According to r2SCAN, Fe2Co2Ni2GaAl (space group P-4m2) has a minimum Co–Ga interatomic distance of 2.48 angstrom, a minimum Fe–Co interatomic distance of 2.48 angstrom, a minimum Fe–Ni interatomic distance of 2.48 angstrom and a minimum Ni–Al interatomic distance of 2.48 angstrom. According to r²SCAN+rVV10, RbCu4Br7 (space group Pmn2_1) has a minimum Cu–Br interatomic distance of 2.36 angstrom and a minimum Rb–Br interatomic distance of 3.62 angstrom. At the r²SCAN+U level, FePaOsO6 (space group C2/c) shows a minimum Os–O interatomic distance of 1.96 angstrom, a minimum Fe–O interatomic distance of 2.09 angstrom and a minimum Pa–O interatomic distance of 2.16 angstrom. At the r²SCAN+rVV10 level, Rb3Ce2US6 (space group C2/m) shows a minimum U–S interatomic distance of 2.84 angstrom, a minimum Ce–S interatomic distance of 2.88 angstrom and a minimum Rb–S interatomic distance of 3.33 angstrom. According to r²SCAN+rVV10, Tl2UPuSe4 (space group P2/m) has a minimum U–Se interatomic distance of 2.93 angstrom, a minimum Pu–Se interatomic distance of 2.94 angstrom and a minimum Tl–Se interatomic distance of 3.31 angstrom. According to r2SCAN, Cu3(AsF6)F6 (space group Im-3m) has a minimum As–F interatomic distance of 1.73 angstrom and a minimum Cu–F interatomic distance of 1.90 angstrom. At the r2SCAN level, Ta4CrMn (space group P4/mmm) shows a minimum Ta–Mn interatomic distance of 2.66 angstrom and a minimum Ta–Cr interatomic distance of 2.67 angstrom. According to r2SCAN, Ni5Pt6P (space group Immm) has a minimum Pt–P interatomic distance of 2.49 angstrom, a minimum Ni–Pt interatomic distance of 2.51 angstrom and a nearest-neighbour spacing d(Ni–Ni) of 2.65 angstrom. At the r2SCAN level, RbYW2O8 (space group C2/c) shows a minimum W–O interatomic distance of 1.78 angstrom, a minimum Y–O interatomic distance of 2.28 angstrom and a minimum Rb–O interatomic distance of 2.86 angstrom. According to r2SCAN, Sc3HfIn4 (space group Pmma) has a minimum Sc–In interatomic distance of 3.10 angstrom and a minimum Hf–In interatomic distance of 3.13 angstrom. According to r2SCAN, Sr3EuRhO6 (space group R-3c) has a minimum Rh–O interatomic distance of 2.08 angstrom, a minimum Eu–O interatomic distance of 2.33 angstrom and a minimum Sr–O interatomic distance of 2.55 angstrom. According to r2SCAN, Ti5Ta2Co2Zn (space group P4/mbm) has a minimum Ti–Co interatomic distance of 2.36 angstrom, a minimum Ti–Zn interatomic distance of 2.67 angstrom and a minimum Ta–Co interatomic distance of 2.83 angstrom.